Computed values

- Rh substituting for Zr in amorphous Ru50Zr50, average over sites: RPBE on r2SCAN geometries (remark: the same calculation in r2SCAN missed its lab check; a learned potential made the glass; some hops end in hardly any well; only 1 site gave a value; sites were chosen for an easy hop of the host's atom) ΔE_a vs Zr self-diffusion, vacancy hop (barrier difference − binding) 0.09 eV
- SiH2OC(CH3)(CHC(CH3)(O)) adsorbed on Ni/Si-terminated NiSi(010) (axes b < a < c): rev-vdW-DF2 (remark: some starts fell apart, so it may be short-lived) nearest surface Ni distance from adsorbate C 2.12 angstrom, nearest surface Si distance from adsorbate C 1.99 angstrom, nearest surface Si distance from adsorbate O 1.71 angstrom, nearest surface Ni distance from adsorbate Si 2.30 angstrom, shortest silicon-silicon bond from adsorbate to surface 2.40 angstrom, nearest surface Ni distance from adsorbate H 1.55 angstrom
- OsAl (CsCl type) fault set up as an APB on (1 2 1) with shift vector 1/2[1 -1 1] and ending at a shift close to [0.62 -0.62 0.62]: PBEsol (remark: not checked against measurements; it slid to another displacement vector as it relaxed) antiphase boundary energy 0.553 J/m2
- Pca2₁ ZrO2 with 18.8% Dy on cation sites, compensated by vacancies on 4.69% of O sites, zero external stress, random alloy modelled by one Zr26Dy6O61 SQS: PBEsol (remark: not checked against measurements; the polar phase is strongly distorted; a more distorted form of the stress-free polar phase is lower) cell length a 5.231 angstrom, lattice constant b 5.120 angstrom, cell parameter c 5.155 angstrom